DFT results

Compound  System  Theory  Nuclear quadrupole coupling constant (NQCC) of gallium-69 [MHz]  Quadrupole asymmetry parameter  Voronoi atomic spin population ρ [electrons]  Spin-up minus spin-down s occupation in the atom's PAW sphere [electrons]  net p-electron spin within the atom's projector augmented-wave sphere [electrons]  N_d↑ − N_d↓ in the atom's PAW sphere [electrons]
wurtzite gallium mononitride  substitutional Au impurity at the Ga site, charge +1, spin 3/2, about C3v symmetry, nucleus: Ga with 4 N at 1.93 to 1.96 Å, 3.25 Å from the atom with the most spin, mean of 3 alike  HSE06 hybrid DFT  13.2  0.39  0.002  -0.003  -0.003  0.007